First-principles data

Calculations on t-phase (P42/nmc) ZrO2 with Ca dopants on 3.12% of cation sites and both compensating (1.56%) and uncompensated (3.12%) vacancies on the O sublattice (unstressed, disorder represented by a single Zr31CaO61 quasirandom cell) with DFT-HSE06 (remark: not checked against measurements) yield a calculated band gap (counting any defect levels) of 1.8 eV.

With HSE06 on r²SCAN+rVV10 geometries, we obtain for monoclinic (P21/c) HfO2 with Ce on 12.5% of the cation sites (clamped to the polar phase's (001) plane at 0% biaxial strain, in its own lowest orientation, one quasi-random Hf28Ce4O64 cell) (remark: not checked against measurements) a calculated band gap (counting any defect levels) of 4.0 eV.

With DFT-HSE06, we obtain for GaN (wurtzite), Dy content 33.3% of cation sites (unstressed, disorder represented by a single Ga32Dy16N48 quasirandom cell) (remark: this method missed its lab check; 4f levels left out) a calculated band gap (counting any defect levels) of 3.0 eV.

Calculations on polar orthorhombic Hf0.5Zr0.5O2 (space group 29) with cation-site Y at 12.5% and compensating O vacancies on 3.12% of the O sublattice (unstressed, disorder represented by a single Hf14Zr14Y4O62 quasirandom cell) with DFT-HSE06 (remark: not checked against measurements) yield a calculated band gap (counting any defect levels) of 5.4 eV.

With HSE06 on r²SCAN+rVV10 geometries, we obtain for the 180° domain wall on (31-40) in wurtzite GaN (an IDB* with a kink every 3½ cells, whose step moves those kinks, at +5% biaxial strain across the polar axis) (remark: not checked against measurements; small changes of the gap are unreliable) a calculated band gap (of a single domain, on the supercell's k-mesh) of 2.5 eV, a calculated band gap (with the walls, on the supercell's k-mesh) of 2.5 eV, a valence band edge relative to a single domain's of 0.02 eV and a conduction band edge relative to a single domain's of 0.00 eV.

Calculations on non-polar orthorhombic (Pbcn) Hf0.5Zr0.5O2 with Mo on 12.5% of the cation sites and compensating vacancies on 6.25% of the cation sites (stress-free, one quasi-random Zr14Hf12Mo4O64 cell) with HSE06 on r²SCAN+rVV10 geometries (remark: not checked against measurements) yield a calculated band gap (counting any defect levels) of 3.3 eV.

Calculations on polar orthorhombic ZrO2 (space group Pca2₁) (coherent with the (111) plane of the polar phase at 0% biaxial strain, in its own most stable orientation) with HSE06 on r²SCAN+rVV10 geometries (remark: not checked against measurements) yield a calculated band gap of 5.5 eV.

Calculations on polar Pca2₁ ZrO2 with cation-site fractions of 6.25% Al and 6.25% Ta ((001) film, equibiaxial strain 0%, one SQS realization, cell contents Zr28Al2Ta2O64) with r²SCAN+rVV10 (remark: not checked against measurements) yield a calculated band gap (counting any defect levels) of 4.2 eV.

Calculations on perovskite CaTiO3 with 1 Nb for Ti and 1 N for O in 8 formula units (lowest arrangement found, stress-free, space group P1) with DD-PBE0 on r²SCAN+rVV10 geometries (remark: not checked against measurements) yield a calculated band gap of 3.4 eV.

With HSE06 on r²SCAN+rVV10 geometries, we obtain for an AbA BcB-stacked MoS2 bilayer at 0° twist (8 GPa out-of-plane compression, bottom-to-top site notation, anions capitalized) (remark: not checked against measurements) a calculated band gap of 1.1 eV.

With HSE06 on r²SCAN+rVV10 geometries, we obtain for an antiparallel bilayer of WS2 in AbA CbC stacking (atomic planes listed from the bottom, A/B/C for anions and a/b/c for cations) (remark: not checked against measurements) a calculated band gap of 2.0 eV.

With r²SCAN+rVV10, we obtain for planar-constrained hexagonal h-AlN with 12.5% of the cations replaced by Ca and 12.5% by Ti (unstressed, disorder represented by a single Al36Ca6Ti6N48 quasirandom cell) (remark: the same calculation in HSE06 missed its lab check) a calculated band gap (counting any defect levels) of 1.1 eV.

Calculations on the 180° DW parallel to (10-10) in R3c LiTaO3 (X wall, -3% biaxial strain in the (0001) plane) with HSE06 on r²SCAN+rVV10 geometries (remark: not checked against measurements) yield a calculated band gap (of a single domain, on the supercell's k-mesh) of 5.5 eV, a calculated band gap (with the walls, on the supercell's k-mesh) of 5.1 eV, a valence band edge relative to a single domain's of 0.06 eV and a conduction band edge relative to a single domain's of -0.38 eV.

With DD-PBE0 on r²SCAN+rVV10 geometries, we obtain for perovskite SrTiO3 with 1 Zr for Ti in 4 formula units ((001) film at +2% biaxial strain, space group P1) (remark: not checked against measurements; for one orientation of the dopants) a calculated band gap of 4.3 eV.

With DFT-PBEsol, we obtain for Al0.83Sc0.17N (wurtzite), Y content 8.33% of cation sites (unstressed, disorder represented by a single Al36Sc8Y4N48 quasirandom cell) (remark: the same calculation in HSE06 missed its lab check) a calculated band gap (counting any defect levels) of 3.4 eV.

Calculations on lanthanum-doped GaN, hexagonal BN-like polymorph with planarity enforced, 8.33% cation-site doping (in-plane cell vectors of the wurtzite phase's (0001) plane scaled by -3% biaxial strain, one special quasi-random Ga44La4N48 cell) with HSE06 on r²SCAN+rVV10 geometries (remark: this method missed its lab check) yield a calculated band gap (counting any defect levels) of 2.2 eV.

With DD-PBE0 on r²SCAN+rVV10 geometries, we obtain for perovskite KTaO3 ((001) film at +2% biaxial strain, space group Amm2) (remark: not checked against measurements) a calculated band gap of 4.1 eV.

With HSE06 on r²SCAN+rVV10 geometries, we obtain for polar orthorhombic (space group No. 29) HfO2 co-substituted with La (6.25% of cation sites) and Gd (6.25% of cation sites) plus compensating O-site vacancies (3.12% of O sites) (fully relaxed, one Hf28La2Gd2O62 SQS, uniform shift-across (SA) switching path through Pbcm, O passing through the cation planes) (remark: 4f levels left out) a calculated band gap (at the transition state) of 5.1 eV.

With r²SCAN+rVV10, we obtain for antipolar orthorhombic (Pbca) ZrO2 with Y on 6.25% of the cation sites, compensating vacancies on 1.56% of the O sites and uncompensated vacancies on 3.12% of the O sites (stress-free, one quasi-random Zr30Y2O61 cell) (remark: not checked against measurements) a calculated band gap (counting any defect levels) of 1.2 eV.

With HSE06 on r²SCAN+rVV10 geometries, we obtain for non-polar orthorhombic Hf0.5Zr0.5O2 (space group Pbcn) doped with 3.12 cat.% Mn and charge-balanced by oxygen vacancies on 1.56% of oxygen sites (unstressed, disorder represented by a single Zr16Hf15MnO63 quasirandom cell) (remark: not checked against measurements) a calculated band gap (counting any defect levels) of 3.2 eV.

With HSE06 on r²SCAN+rVV10 geometries, we obtain for GaN (wurtzite), Er content 33.3% of cation sites (stress-free, single Ga32Er16N48 special quasirandom structure, collective polarization reversal through the hexagonal-BN-like intermediate) (remark: 4f levels left out) a calculated band gap (at the transition state) of 2.2 eV.

With r²SCAN+rVV10, we obtain for layered Y-doped Pca2₁ ZrO2, Y on 12.5% of cation sites filling adjacent cation planes ⊥ b in turn, with compensating vacancies on 3.12% of O sites (Zr28Y4O62 cell at its equilibrium lattice parameters) (remark: not checked against measurements; the polar phase is strongly distorted) a calculated band gap (counting any defect levels) of 4.2 eV.

With DFT (LDA), we obtain for a 5-layer stack of WSe2 in AbA CaC AcA CaC AcA stacking (sites lettered from the bottom, anions in capitals) (remark: not checked against measurements) a calculated band gap of 0.9 eV.

Calculations on polar orthorhombic Hf0.5Zr0.5O2 (space group 29) with cation-site Ca at 3.12% and compensating O vacancies on 1.56% of the O sublattice (unstressed, disorder represented by a single Zr16Hf15CaO63 quasirandom cell) with r²SCAN+rVV10 (remark: not checked against measurements) yield a calculated band gap (counting any defect levels) of 4.0 eV.

Calculations on polar orthorhombic (Pca21) Hf0.5Zr0.5O2 ((011) film at 0% biaxial strain, one quasi-random Hf16Zr16O64 cell) with DFT-r2SCAN (remark: not checked against measurements) yield a calculated band gap of 4.6 eV.

Calculations on tetragonal (P42/nmc) Hf0.5Zr0.5O2 with La on 3.12% of the cation sites, Ga on 3.12% of the cation sites and compensating vacancies on 1.56% of the O sites (stress-free, one quasi-random Hf15Zr15LaGaO63 cell) with DFT (LDA) (remark: not checked against measurements) yield a calculated band gap (counting any defect levels) of 4.0 eV.

Calculations on zinc-blende Al0.67Sc0.33N doped with 12.5% Mg on the cation sublattice and compensated by 4.17% vacancies on the N sublattice (unstressed, disorder represented by a single Al26Sc16Mg6N46 quasirandom cell) with DFT-PBEsol (remark: the same calculation in HSE06 missed its lab check) yield a calculated band gap (counting any defect levels) of 1.5 eV.

With DD-PBE0 on r²SCAN+rVV10 geometries, we obtain for a (001) superlattice of rutile TiO2 and GeO2 (7 and 1 cation planes in turn, stress-free, space group C2/m) (remark: not checked against measurements) a calculated band gap of 3.1 eV.

Calculations on a (110) superlattice of perovskite SrTiO3 and BaZrO3 (2 and 2 cation planes in turn, stress-free, space group P2) with DD-PBE0 on r²SCAN+rVV10 geometries (remark: not checked against measurements; its symmetry isn't settled) yield a calculated band gap of 4.2 eV.

With HSE06 on r²SCAN+rVV10 geometries, we obtain for a Ga2S3 monolayer in the α-In2Se3 structural family (with +1% biaxial strain applied, after relaxing an initially polar structure, 4-fold metal sites below 6-fold metal sites) (remark: not checked against measurements) a calculated band gap of 2.7 eV.

Calculations on Mg-doped antipolar orthorhombic Pbca HfO2 with 3.12% Mg on the cation sites and 1.56% charge-compensating O vacancies on the O sites (+1% biaxial strain relative to the polar phase's (001) plane, lowest-energy orientation for this phase, one Hf31MgO63 SQS cell) with r²SCAN+rVV10 (remark: not checked against measurements) yield a calculated band gap (counting any defect levels) of 4.3 eV.

With HSE06 on r²SCAN+rVV10 geometries, we obtain for planar-constrained hexagonal h-Al0.75Sc0.25N with 8.33% of the cations replaced by Zn and 8.33% by Si (unstressed, disorder represented by a single Al28Sc12Si4Zn4N48 quasirandom cell) (remark: this method missed its lab check) a calculated band gap (counting any defect levels) of 3.0 eV.